formula, symmetry, theory, remark, formation energy [eV per atom]
S1 Sb2, P4/nmm, PET-OMAD-S (machine-learned potential), doubtful: it includes the strain energy of another functional's geometry, 0.09
Al2 Mg1 O6 Zr1, P4/mmm, DFT-LDA, doubtful: it includes the strain energy of another functional's geometry, -3.06
Hg5 S4 Se1, I-4m2, r2SCAN+D3(BJ), doubtful: it includes the strain energy of another functional's geometry, -0.23
Ba3 C1, P6_3/mcm, PBE+D3(BJ), -, 0.35
Ir1 Sb1 Se1, Pca2_1, SCAN, doubtful: it includes the strain energy of another functional's geometry, -0.52
Mo1 Nb1 S4, P-6m2, r2SCAN+D3(BJ), -, -1.15
Nb1 Si2 Ti1, Fm-3m, MACE-MPA-0 (machine-learned potential), -, -0.28
Ba1 Ca1 F4, R-3m, PET-MAD-S 1.6+D3(BJ) (machine-learned potential), -, -4.22
Au4 Th3, R-3, DFT (PBEsol), -, -0.66
RuNi2Si6, P-3m1, SevenNet-0 (machine-learned potential), -, -0.40
As1 B1 In1 Sb1, R3m, PBE+D3(BJ), -, 0.25
Nb2 O8 Ta1 Ti1, Pmmm, AM05, doubtful: it includes the strain energy of another functional's geometry, -2.64
HfZrCN, R3m, DFT-LDA, -, -1.64
Al5 In3 N8, Cm, PET-OMat-S (machine-learned potential), -, -0.82
Ge1 Hf1 O8 Pb1 Si1, Imm2, r2SCAN meta-GGA, doubtful: it includes the strain energy of another functional's geometry, -2.27
Hg2 S2 Se3 Zn3, R3m, PET-OMat-S (machine-learned potential), -, -0.48
C1 Pb1 Si1 Sn1, P3m1, rev-vdW-DF2, -, 0.36
Pt1 S2 Se2 Ti1, C2/m, rev-vdW-DF2, -, -0.80
Cu1 Zr3, Pm-3m, PW91, doubtful: it includes the strain energy of another functional's geometry, 0.02
Au2 Bi1 Cu2 Sb1, I4mm, DFT (PBE), doubtful: it includes the strain energy of another functional's geometry, 0.02
Ru4 Si1 Sn3, R3, DFT (PBE), -, -0.11
Al1 In6 Sb7, I-4m2, DFT-LDA, -, -0.08
Nb2 Zr1, Fd-3m, PET-OMat-S (machine-learned potential), -, 0.04
O6 Sn1 Sr2 Ti1, P4/mmm, rSCAN, doubtful: it includes the strain energy of another functional's geometry, -2.99